First-principles data

r²SCAN + SOC gives Sn₂Sb₂Te₄S [No. 164] (remark: The undoped crystal's own electrons and holes change the coefficient by 10 μV/K or more up to 10¹⁸ per cm³ at 300 K, up to 10¹⁹ at 600 K and up to 10²⁰ at 900 K, and the second set's often at heavier doping and lower temperature too. Those values hang on the gap, and on giving electrons and holes the same relaxation time. r2SCAN usually makes a gap too narrow. HSE06 gives these bands a gap of 0.11 eV) a S_undoped(300 K) with DOS scattering of 16 uV/K, a S_undoped(600 K) with DOS scattering of 14 uV/K and a S_undoped(900 K) with DOS scattering of 13 uV/K.
r²SCAN + SOC predicts that alpha-Ce(SO₄)₂·4H₂O (remark: The undoped crystal's own electrons and holes change the coefficient by 10 μV/K or more up to 10¹⁸ per cm³ at 900 K, and the second set's often at heavier doping and lower temperature too. Those values hang on the gap, and on giving electrons and holes the same relaxation time. r2SCAN usually makes a gap too narrow. HSE06 gives these bands a gap of 2.56 eV; The holes are so heavy that they may hop rather than move in bands, which the calculation assumes) has a S_undoped(900 K) with DOS scattering of 808 uV/K.
HSE06 + SOC predicts that Sn₄Bi₂Se₇ [No. 12] has a S_undoped(300 K) with DOS scattering of -17 uV/K, a S_undoped(600 K) with DOS scattering of -31 uV/K and a S_undoped(900 K) with DOS scattering of -36 uV/K.
HSE06 + SOC gives ordered Hg₀.₂Cd₀.₈Te [No. 160] a S_undoped(600 K) with DOS scattering of -631 uV/K and a S_undoped(900 K) with DOS scattering of -420 uV/K.